[DFT-PBE] GeSiO4 [P63], under 6 GPa: conduction-band effective mass = 0.53 mₑ
[DFT-r2SCAN] ZrSnGe4Si2O16 [Cm], -1.6% uniaxial strain along [001]: conduction-band effective mass = 0.35 mₑ
[RPBE] GeSi3 [Cm], uniaxially strained by +2% along [001]: conduction-band effective mass = 0.26 mₑ
[DFT-PBE] HfZnCu2Se4 [I-42m] (remark: doubtful): conduction-band effective mass = 0.56 mₑ
[WC] Al2PAs [R3m]: conduction-band effective mass = 0.31 mₑ
[DFT-PBE] GaInS3 [C2/m], (100) plane strained biaxially by +1%: conduction-band effective mass = 0.11 mₑ
[rev-vdW-DF2] WZrO5 [Pm], (001) plane strained biaxially by +1%: conduction-band effective mass = 0.67 mₑ
[mBJ] AlTaO4 [Pbcn], +1% biaxial strain in the (001) plane (remark: doubtful): conduction-band effective mass = 1.09 mₑ
[DFT (LDA)] delafossite AlAgO2 [R-3m]: conduction-band effective mass = 0.32 mₑ
[DFT (LDA)] Ge4S2SeTe [Pm], (001) biaxial strain, ε∥ = +2%, ε⊥ = 0: conduction-band effective mass = 0.24 mₑ
[DFT-r2SCAN] tetragonal BiOBr [P4/nmm], (001) plane strained biaxially by +1.6%: conduction-band effective mass = 0.38 mₑ
[DFT-PBEsol] Cu3ScSe3 [R-3], (0001) plane strained biaxially by +3%: conduction-band effective mass = 1.04 mₑ
[DFT-PBEsol] AlBP2 [P3m1]: conduction-band effective mass = 0.41 mₑ
[DFT (LDA)] h-BN [P63/mmc], (0001) biaxial strain, ε∥ = -4.5%, ε⊥ = 0: conduction-band effective mass = 0.52 mₑ
[DFT (LDA)] SnZn2GeN4 [Pc] (remark: doubtful: the differences between the cells may be largely numerical noise or rounding): conduction-band effective mass = 0.10 mₑ
[PW91] B1 CsBr: conduction-band effective mass = 0.37 mₑ